Simulation summary

PET-MAD (a learned potential) predicts that a (10-14) grain boundary in Ru with C in hole 1 and C in hole 2 has a mean segregation energy ΔE_seg per point defect of -1.15 eV, a grain boundary excess energy of 0.218 J m⁻² and a grain boundary excess volume of 0.488 Å.
a tunnelling model on HSE06 + spin-orbit coupling gives Sb for Si in plane 2 (site 1, with 4 Si as neighbours) at a contact of amorphous Ti0.50Si0.50 on Si, sample 15 a log₁₀(ρ_c in Ω·cm²) of -9.21.
PET-MAD (a learned potential, unrelaxed) predicts that As for Ge in plane 3 (site 3, with 1 Ge and 3 Si as neighbours) at a contact of amorphous Ti0.50(Si,Ge)0.50 on Si0.5Ge0.5, sample 11 has a segregation energy relative to the bulk of -0.105 eV.
r2SCAN (VASP, relaxed, force limit: 0.01) predicts that S substituting for Si in atomic layer 1 (site 1, coordinated by 2 Ti, 2 Ge and 1 Si) in sample 10 of an amorphous Ti0.50(Si,Ge)0.50 contact on Si0.5Ge0.5 has a segregation energy relative to the bulk of -2.74 eV, a Φ_Bn shift of -0.0161 eV and a volume change on adding the dopant of -2.81 Å^3.
PET-MAD (a learned potential, grain ang: 18, relaxed ang: 12) gives the Rh Σ11(113) grain boundary with P at interstitial site 1 a mean segregation energy ΔE_seg per point defect of -1.09 eV, a grain boundary excess energy of -1.02 J m⁻² and a grain boundary excess volume of 1.02 Å.
LDA (CP2K, on a learned potential's structure) gives a Σ3(111) molybdenum grain boundary modeled in a 2-fold supercell with an interstitial oxygen impurity at site 1 a resistance-area product of 0.7812 fΩ m².
PET-MAD (a learned potential) predicts that Ge hopping along Si⁰-Si²⁺-O at a Si(001)/SiO2 interface, model A (entry 4: Si-Si 2.37 Å, Si-O-Si 126°) has a total-energy change for the migration step of 1.09 eV and a diffusion barrier of 1.65 eV.
PET-MAD (a learned potential) gives the Si⁰–Si³⁺–O pathway for silicon migration in model C of the Si(110)–SiO2 interface (case 53: r_Si–Si = 2.36 Å, θ_Si–O–Si = 141°) strained by -5.0% a ΔE_f referenced to the same atom in the Si crystal of 3.91 eV and a diffusion barrier of 1.17 eV.
BEEF-vdW (VASP) predicts that oxygen on Ag(111) at -4% strain has an adsorption energy of oxygen at a coverage of 1/4 ML of -0.0474 eV, an adsorption energy of oxygen on increasing the coverage from 1/4 to 1/2 ML of 0.87 eV, an energy of adsorption of additional oxygen from 1/2 up to 1 monolayer coverage of 1.72 eV, a Δφ(θ = 1/4 ML) of 1.39 eV and a wavenumber of the perpendicular mode of adsorbed O at 1/4 ML of 383 cm-1.
LDA (Quantum ESPRESSO, on a learned potential's structure, mesh ang: 32) gives a Σ11(113) grain boundary in Cu with C in hole 1, in a 2-fold cell a mean segregation energy ΔE_seg per point defect of -0.937 eV and a grain boundary excess energy of -0.343 J m⁻².
HSE06 (CP2K, on a learned potential's structure, spin orbit: False) predicts that the O–Ge_Si–O hop of P at Si(001)/SiO2 (model A, site 28, Ge at the Si⁴⁺ position, θ(Si–O–Si) = 148°, 148°) has a total-energy change for the migration step of -0.0756 eV and a diffusion barrier of 1.43 eV.
a tunnelling model on r2SCAN (VASP, relaxed) predicts that substitutional Sn on Si site 4 (2 Ti and 4 Si neighbors) in layer 2 of the a-Ti0.50Si0.50/Si interface (sample 9) has a log₁₀(ρ_c in Ω·cm²) of -9.26.
r2SCAN (our DFT code, four layers) predicts that O/Os(0001) at +5% strain has an adsorption energy of oxygen at a coverage of 1/4 ML of -3.10 eV, an adsorption energy of oxygen on increasing the coverage from 1/4 to 1/2 ML of -2.45 eV, a Δφ(θ = 1/4 ML) of -0.04 eV and a wavenumber of the perpendicular mode of adsorbed O at 1/4 ML of 453 cm-1.
PET-MAD (a learned potential) gives Ga hopping along O-Sc(for Si⁴⁺)-O at a Si(110)/SiO2 interface, model C (around 23: Si-O-Si 140° and 130°) a total-energy change for the migration step of 0.555 eV and a diffusion barrier of 1.53 eV.
PET-MAD (a learned potential) predicts that O/Pb/Pb/Th(111) has an adsorption energy of oxygen at a coverage of 1/4 ML of -2.87 eV, an adsorption energy of oxygen on increasing the coverage from 1/4 to 1/2 ML of -2.19 eV, an energy of adsorption of additional oxygen from 1/2 up to 1 monolayer coverage of -2.82 eV and a wavenumber of the perpendicular mode of adsorbed O at 1/4 ML of 190 cm-1.
PET-MAD (a learned potential) gives oxygen on Ru(0001), after 1.5 L of O2 at 200 K a differential adsorption energy of atomic oxygen at the coverage reached of -3.40 eV and an average adsorption energy E_ads per oxygen adatom of -3.38 eV.